Calculated properties

Task: estimate the PBE+D3(BJ) result for SbB3N4 [Pmm2].
Answer: density of states within about 0.2 eV of the Fermi level 0.224 states/eV per atom